First-principles data

Q: What does PET-MAD, anharmonic (SCPH), on a structure that the potential relaxed and DFT didn't give for GeB5O7F3 [Cc] (temperature: 300)?
A: The anharmonicity measure σ^A at room temperature without zero-point motion (SCPH, machine-learned potential) is 0.22.